First-principles data

| Formula | Symmetry | Method | Mixing enthalpy with respect to Immm BaMg2S3 and Immm BaMg2Se3 [meV/atom] |
|---|---|---|---|
| BaMg2SSe2 | Imm2, orthorhombic | rMS-RPBEl | 2.346 |